Calculated properties

r2SCAN+rVV10 run on Y6CN2 (space group C2/m), (20-1) surface finished: work function φ = 3.74 eV
DFT (PBEsol) run on InMgY (space group P-62m) finished: resistivity of a square wire of width 8 nm at 300 K = 49.5 uOhm cm
hybrid DFT (HSE06) run on PaLaS4 (space group R-3m) finished: computed energy band gap = 2.68 eV
DFT (r2SCAN) run on melilite-type BeCa2Si2O7 finished: E_f = -3.24 eV per atom